We ran transition-state theory on r2SCAN+rVV10 on one Kr atom in MgSiO3 in non-crystalline form (at one cell's bottleneck, in a ring of 2 Mg, 3 Si and 5 O atoms, centred 1.69 Å from the nearest atom of the undisturbed glass, closest contact Kr to O 2.57 Å) (remark: not checked against measurements; a learned potential made the glass; bonds of the glass change; counted from a lower form of the glass; uncertain by an order of magnitude or more; a real film may be far more permeable) and found that its log10 of the permeability in mol/(m s Pa) (that cell's, dilute gas, 25 °C) is -84.6, its log10 of the permeability in mol/(m s Pa) (that cell's, dilute gas, 200 °C) is -58.7, its log10 of the permeability in mol/(m s Pa) (that cell's, dilute gas, 400 °C) is -45.6 and its log10 of the permeability in mol/(m s Pa) (that cell's, dilute gas, 900 °C) is -32.4. When an O atom (neighbours Ga at 1.81 Å (which has 4 O), Ga at 1.87 Å (4 O), Zn at 1.92 Å (4 O); 2.65 Å from the defect) at an O vacancy (charge 0; the missing O was bonded to 1 In, 2 Ga and 1 Zn; nearest metals In at 1.6 Å, Ga at 1.7 Å, Ga at 2.3 Å, Zn at 2.8 Å and Ga at 3.4 Å) in amorphous In-Ga-Zn oxide (In:Ga:Zn = 2:3:1) (1 eV broadening, energy scale calibrated to ZnO's measured peak) is calculated with r2SCAN with half a core hole (remark: such values missed their lab check; a learned potential made the glass), the onset of the O K-edge absorption (where the cross-section reaches 0.25 Mb) is 532.47 eV, the centroid of the O K-edge absorption (over 528 to 548 eV) is 539.17 eV, the peak energy of the O K-edge absorption (1st of 3 peaks) is 536.7 eV, the peak energy of the O K-edge absorption (2nd of 3 peaks) is 538.8 eV and the peak energy of the O K-edge absorption (3rd of 3 peaks) is 544.7 eV. We ran transition-state theory on HSE06-D3(BJ)//r2SCAN+rVV10 on the reaction SiCl3* → SiCl2* + Cl* (further dissociation; following Si2Cl6 → SiCl3* + SiCl3*; the grafted Si is bonded to one O of the surface; SiCl3 = trichlorosilyl) on pristine anatase TiO2(101) (1.16 nm² surface cell) (remark: not checked against measurements; its electronic state is in doubt; other bonds change too) and found that its log10 of the rate constant of crossing the barrier in s⁻¹ (from the start of the path, 100 °C) is -9.6, its log10 of the rate constant of crossing the barrier in s⁻¹ (from the start of the path, 200 °C) is -5.0, its log10 of the rate constant of crossing the barrier in s⁻¹ (from the start of the path, 300 °C) is -2.0 and its log10 of the rate constant of crossing the barrier in s⁻¹ (from the start of the path, 400 °C) is 0.1. When the gas-phase dissociative electron attachment e⁻ + SnCl3(hfac) → SnCl3⁻ + hfac (hfac: hexafluoroacetylacetonato) is calculated with B2GP-PLYP-D3(BJ)//ωB97X-D3(BJ) (remark: not checked against measurements), the thermochemical threshold energy at 0 K is -0.91 eV. We ran PBEsol on HSE06 geometries on Ni on Si's site in zinc-blende SiGe (space group F-43m) (an ordered alloy, charge -1, spin 1/2, about Cs symmetry, nucleus: Si with 4 Ge at 2.40 to 2.43 Å, 3.96 Å from the atom with the most spin, mean of 2 alike) (remark: not the lowest state that a search found; not HSE06's ground state) and found that its net spin on the atom (in its Voronoi cell) is 0.004 electrons. When an O atom (bonded to 1 H at 0.96 Å, 1 Zn at 2.07 Å and 2 Hf at 2.28 to 2.53 Å; bonded to the added H; 0.3 Å into the amorphous In3GaZn2O8 from the interface) at N on O's site with added H (charge +6; 1.2 Å into the amorphous In3GaZn2O8 from the interface) in a stack of non-crystalline HfO2 layer over a non-crystalline In3GaZn2O8 underlayer is calculated with r2SCAN ΔSCF on HSE06 geometries (remark: atoms' shifts narrowly missed their lab check; one small model of the interface; includes a wider rearrangement of the stack; atoms move off their sites), the core-level O 1s binding-energy shift (relative to the same atom without the defect) is 2.46 eV. When the gas-phase ligand exchange Ru(acac)2(CO)2 + AlCl3 → Ru(acac)Cl(CO)2 + Al(acac)Cl2 (acac: acetylacetonate) is calculated with PW6B95-D3(BJ)//ωB97X-D3(BJ) (remark: not checked against measurements), the reaction enthalpy at 298 K is -79.0 kJ/mol. When an O self-interstitial in monoclinic ZrO2 (space group #14) (total spin moment of 1 μB in the -1 charge state and 0 μB in the -2 charge state) is calculated with DD-r2SCAN (remark: one charge is never the lowest (negative U); the host also self-traps holes; from an extrapolated curve; such barriers missed their lab check, and real ones can be far lower), the classical capture barrier from the configuration-coordinate curves (hole capture at charge -2) is 0.16 eV. When Ag at the Si position in beta-Si3N4 (space group #176) (charge 0, spin 3/2, about Cs symmetry, nucleus: Si with 4 N at 1.71 to 1.74 Å, 4.13 Å from the atom with the most spin, mean of 2 alike) is calculated with DFT-HSE06 (remark: the isotropic part lacks core polarization), the principal ²⁹Si hyperfine value (smallest in size) is 4.10 MHz, the principal ²⁹Si hyperfine value (middle in size) is 5.50 MHz and the principal ²⁹Si hyperfine value (largest in size) is 5.88 MHz. We ran LAK on r2SCAN geometries on an O atom (neighbours Ga at 1.94 Å (which has 4 O), Zn at 1.98 Å (4 O), Ga at 1.99 Å (6 O); 2.19 Å from the defect) at an O vacancy (charge 0; the missing O was bonded to 3 Ga; nearest metals Ga at 1.6 Å, Ga at 2.5 Å, Zn at 2.6 Å, Ga at 2.6 Å and Ga at 3.3 Å) in non-crystalline In–Ga–Zn oxide with [In]:[Ga]:[Zn] = 1:3:2 (remark: such values missed their lab check; a learned potential made the glass) and found that its quadrupole coupling C_Q of ¹⁷O is -3.68 MHz and its field-gradient asymmetry η is 0.38. We ran RPBE ΔSCF on r2SCAN+rVV10 geometries on a Co atom (bonded to 4 C, and to 3 Al of the surface) of intact adsorbed CoCp(CO)2 on clean Al(111) surface (areal coverage of 0.91 per square nanometer) (remark: its lab check passed, but had no case like this; partly dissociated, with a bond stretched by over 18%; its calibration, in a metal, may not carry over; less sure for a transition metal in a compound) and found that its core-level Co 2p3/2 binding energy (from the Fermi level, calibrated to one measured line) is 779.36 eV. We ran DFT-r2SCAN on the complex formed by Ba at the Hf position and F at the O position in monoclinic HfO2 (space group #14) (O site type: 3 × Hf at mean 2.08 Å, spin polarization 1 μB at q = +2 and 0 μB at q = +1) (remark: one charge would lose its carrier to a band; the host itself traps this carrier about as well; this method missed its lab check) and found that its transition level above valence band (+2/+1) is -0.10 eV and its transition level below conduction band (+2/+1) is 4.68 eV. We ran HSE06 on r2SCAN geometries on an O atom (bonded to 3 Ga; 2.74 Å from the defect) at an O vacancy (charge +2; the missing O was bonded to 3 Ga; nearest metals Ga at 2.0 Å, Ga at 2.1 Å, Ga at 2.7 Å, Ga at 2.7 Å and Zn at 3.2 Å) in amorphous Ga-Zn oxide (Ga:Zn = 5:1) (remark: such values missed their lab check; a learned potential made the glass) and found that its quadrupole coupling C_Q of ¹⁷O is 4.59 MHz. We ran r2SCAN-D4//ωB97X-D3(BJ) on the product complex of the gas-phase ligand exchange Nb((CH3)3CN)(N(CH3)2)3 + Si2H6 → NbH((CH3)3CN)(N(CH3)2)2 + CH3N(CH3)SiH2SiH3 (multiplicity: singlet) (remark: not checked against measurements) and found that its enthalpy at 298 K relative to the separated reactants is 4.0 kJ/mol. When N on O's site next to Si on Y's site in cubic Y2O3 (space group Ia-3) (charge -1, spin 1/2, on the Y site with 6 O at a mean 2.28 Å, about C1 symmetry, nucleus: O with 1 Si at 1.69 Å and 3 Y at 2.50 to 2.78 Å, 2.62 Å from the atom with the most spin) is calculated with DD-PBE0 on HSE06 geometries (remark: this charge is never the stable one), the isotropic ¹⁷O hyperfine coupling a is -34.0 MHz, the axial ¹⁷O hyperfine coupling b (A∥ = a + 2b) is -2.08 MHz, the quadrupole coupling eQVzz/h of ¹⁷O is -4.20 MHz and the net spin on the atom (in its Voronoi cell) is 0.051 electrons. When gaseous SbCl3(PMe3) (name: trichloro(trimethylphosphine)antimony) is calculated with B2GP-PLYP-D3(BJ)//ωB97X-D3(BJ) (remark: not checked against measurements), the vertical ionization energy is 8.77 eV, the adiabatic ionization energy (the cation is in loosely held pieces) is 7.78 eV, the adiabatic electron affinity is 1.41 eV and the anion vertical detachment energy is 2.49 eV. We ran HSE06+D3(BJ)//r2SCAN+rVV10 on a 4-atom Nb cluster on Si(111), with one CH3 on each top Si atom (unreacted with the surface) (remark: the same calculation in r2SCAN+rVV10 missed its lab check; may include a change of the surface itself; rests on an intact structure that is metastable against reacting with the surface) and found that its energy of the heaped or upright form less the flat-lying form is -0.04 eV. When Hf on Al's site next to a vacancy of O in α-Al2O3 (space group R-3c) (charge -1, spin 1, about C1 symmetry, nucleus: O with 4 Al at 1.82 to 2.07 Å, 3.05 Å from the atom with the most spin) is calculated with PBEsol on HSE06 geometries (remark: the ground state is unsure), the isotropic ¹⁷O hyperfine coupling a is -39.4 MHz, the axial ¹⁷O hyperfine coupling b (A∥ = a + 2b) is -3.40 MHz, the quadrupole coupling eQVzz/h of ¹⁷O is 2.38 MHz and the net spin on the atom (in its Voronoi cell) is 0.068 electrons. When an O atom (neighbours Ga at 1.82 Å (which has 4 O), Ga at 1.84 Å (4 O), Zn at 2.08 Å (4 O); 2.6 Å from the defect) at an O vacancy with one H 2.5 Å away (charge -1; as H on metal; the missing O was bonded to 1 Ga and 2 Zn; the metals nearest to the vacant site are Ga at 1.6 Å, Zn at 1.7 Å, Zn at 2.2 Å, Ga at 2.9 Å and Ga at 3.3 Å) in amorphous Ga-Zn-O with Ga:Zn = 1:1 is calculated with r2SCAN ΔSCF (remark: not checked against measurements; a learned potential made the glass; metals trap two of the electrons; without the cell's charged background, about 0.2 eV higher per unit of positive charge), the core-level O 1s binding-energy shift (relative to its element's mean in the defect-free film) is -0.19 eV. We ran B3LYP-D4/C-PCM on the aqueous-phase hydrolysis of the Mo-O linkage by H3O⁺ in the MoO2(OH)-OMoO2OH cluster representing MoO3 (extra explicit H2O: 3, etchant: 1 mol/L, reaction type: hydrolysis) (remark: this method missed its lab check; the metal has fewer neighbors than in many solids, so may react far more easily than its film; the metal may hold too few waters; ωB97M-V's barriers on metals are below measured ones; forms with a further bridge, which can be much lower, were left out) and found that its Gibbs energy rise at 25 °C (between the two points that set ωB97M-V's barrier) is 66.5 kJ/mol. We ran r2SCAN+rVV10 on the etch step (*O)SiF3 + HF(g) + MeOH(g) → *OH + CH3OH(g) + SiF4(g) (HF breaking the last Si-O back bond, with MeOH as the proton's relay; once the site has reacted with 2 HF) on α-cristobalite SiO2(101) surface with 4.9 single silanols/nm² (1.63 nm² surface cell) (remark: this method missed its lab check on barriers; the saddle may be that of another motion) and found that its activation barrier (from the adsorbed state) is 0.57 eV, its transition-state energy (relative to the separated reactants) is -0.85 eV, its reverse barrier (from the adsorbed products) is 0.46 eV and its overall barrier (largest rise from any state to a later one, desorption included) is 1.32 eV. We ran DFT-HSE06 on Re at a substitutional site in C (space group #227) (total spin moment of 2 μB in the +1 charge state and 1 μB in the 0 charge state) and found that its transition level above valence band (+1/0) is 1.55 eV and its transition level below conduction band (+1/0) is 3.75 eV. We ran r2SCAN+rVV10 on rescaled r2SCAN geometries on interstitial Br in TiAl3 (space group I4/mmm) (most stable site, Br takes a site of Al and pushes that atom out, Br next to 6 Al and 3 Ti, host Al displaced off the lattice sites, Br taken from HBr with release of H2) (remark: not checked against measurements) and found that its solution energy (without zero-point energy) is 5.03 eV and its solution energy (with zero-point energy from r2SCAN) is 5.03 eV. When the reaction Si2H6* → 2 SiH3* on Ir(111) precovered with 2.5 Me-amd per nm² (1.61 nm² cell, Me-amd: N,N'-dimethylacetamidinate) is calculated with harmonic transition-state theory on rev-vdW-DF2 (remark: this method missed its lab check on clean surfaces' barriers; it may split as it lands; the path may rise further; only an estimate, as no saddle converged), the log10 of the forward rate constant in s⁻¹ (200 °C) is 5.1, the log10 of the forward rate constant in s⁻¹ (300 °C) is 6.1 and the log10 of the forward rate constant in s⁻¹ (400 °C) is 6.8.